DFT results

| Formula | System | Theory | Remark | EB(Zr 3d5/2) (adsorbate-free surface E_vac = 0, calibrated to one experimental line) [eV] |
|---|---|---|---|---|
| clean monoclinic ZrO2(-111) surface | surface Zr atom (bonded to 6 O and H; 1.4 Å below the adsorbate-free surface's top heavy atom; one of 3 alike) beside intact adsorbed Si2H6, coverage 0.75 × 10¹⁴ cm⁻² | HSE06 ΔSCF on r2SCAN+rVV10 geometries | its lab check passed, but had no case like this; its calibration, in a metal, may not carry over; at best metastable, as a reacted form is lower; less sure, as electrons probably drifted into a level that the hole pulls down; less sure for a transition metal in a compound | 186.69 |